Computed values

## B2 RuAl (Pm-3m)
DFT (PBE) results
enthalpy of formation: -0.64 eV per atom
lab value: formation enthalpy = -120 kJ/mol